amorphous Ga-Zn oxide (Ga:Zn = 1:2), Zn atom (bonded to 4 O at 1.84 to 2.01 Å), defect-free, quenched sample 7 by LAK on r2SCAN geometries (remark: such values missed their lab check; a learned potential made the glass) -> quadrupole coupling C_Q of ⁶⁷Zn 21.2 MHz
amorphous Ga-Zn oxide (Ga:Zn = 1:1), Zn atom (bonded to 4 O; 2.42 Å from the defect) at an O vacancy with one H 2.2 Å away (charge -1; as H on metal; the missing O was bonded to 1 Ga and 3 Zn; the metals nearest to the vacant site are Ga at 1.5 Å, Zn at 1.7 Å, Zn at 1.8 Å, Zn at 2.0 Å and Ga at 3.3 Å) by HSE06 on r2SCAN geometries (remark: such values missed their lab check; a learned potential made the glass; metals trap two of the electrons) -> quadrupole coupling C_Q of ⁶⁷Zn 20.8 MHz